Simulation summary

* monoclinic zirconium(IV) oxide (P2_1/c, monoclinic), complex of Nb replacing Zr and Y replacing Zr, charge -1, spin 1/2, about C1 symmetry, nucleus: Nb with 7 O at 2.01 to 2.28 Å, part of the defect and with the most spin: DD-PBE0 on HSE06 geometries (remark: transition-metal guests' couplings missed their lab check; much of the isotropic part may be the PAW potential's error; the PAW potential put a test molecule's isotropic part far off; the orbital term is left out, and may be large) isotropic ⁹³Nb hyperfine coupling a -234 MHz